First-principles data

| Compound | Space group | Case | Method | Remark | Result |
|---|---|---|---|---|---|
| NbVAu | Cmmm | - | vdW-DF-cx | doubtful: it includes the strain energy of another functional's geometry | Nb2Au–V2Au mixing energy (Fmmm endmembers as reference) 20.67 meV atom⁻¹ |
| La2NiO4 | Cmce | Eu atom occupying a La lattice site (EuLa), 25% Eu | DFT (PBEsol) | - | a 5.333 Å; lattice parameter b 12.49 Å; unit cell dimension c 5.333 Å; mean dopant–neighbour distance over the 9 closest atoms 2.599 Å; volumetric strain based on volume per atom -2.091 % |
| Mn3V9Si4 | Pm-3m | - | DFT (r2SCAN) | doubtful: the cell and its end members may not have kept one structure | Mn3Si–V3Si mixing energy (Fm-3m endmembers as reference) 74.49 meV atom⁻¹ |
| Nb2Cr3Si | R-3m | neutral vacant Cr site (VCr), 24-atom cell, from the pure elements | LAK | doubtful: it includes the strain energy of another functional's geometry | ΔEf 2.5 eV |
| YGa5Al | P4/mmm | neutral Ga-on-Y antisite defect (GaY), 28-atom cell | DFT (PBEsol) | - | density of states N(E) averaged over approximately EF ± 0.4 eV 0.396 states/eV per atom |
| L10 NiFe | - | Pb atom occupying a Ni lattice site (PbNi), 1 in 16 | r²SCAN+rVV10 | - | density of states N(E) averaged over approximately EF ± 0.4 eV 0.605 states/eV per atom; electron spin polarization in an energy window around EF -51.35 %; largest on-site spin moment 2.953 μB |
| ordered LaP0.75Sb0.25 | Pmmm | Ge atom occupying a P lattice site (GeP) (site 2 of 2), 1 in 12 | DFT (r2SCAN) | - | substitution energy E_sub 2.3 eV |
| Ru2AlSi | P4/mmm | (110) surface, 8.3 Å film | DFT (LDA) | doubtful: it includes the strain energy of another functional's geometry | surface energy per unit area 2.5 J/m^2 |